LDA run on AbbA BccB → AbbA CaaC sliding of GaSe-type In2SeTe (Se-In-In-Te from the bottom) on GaSe-type In2SeTe (Te-In-In-Se from the bottom), atomic planes listed from the bottom, A/B/C for anions and a/b/c for cations (remark: not checked against measurements; the LDA lacks long-range dispersion) finished: interlayer adhesion energy = 11.22 meV Å⁻²
optB86b-vdW run on bilayer of SnSSe (S-Sn-Se from the bottom) on SnSSe (Se-Sn-S from the bottom) sliding from AcB CbA to AcB AcB stacking, atomic planes listed from the bottom, A/B/C for anions and a/b/c for cations (remark: not checked against measurements; sensitive to the choice of valence shells) finished: interlayer binding energy (in AcB AcB stacking) = 20.64 meV/Å², sliding barrier (out of AcB AcB stacking) = 34.54 meV per unit cell, sliding barrier per area (out of AcB AcB stacking) = 2.835 meV/Å², sliding barrier (out of AcB CbA stacking) = 8.92 meV per unit cell, peak interlayer shear stress (out of AcB AcB stacking) = 555 MPa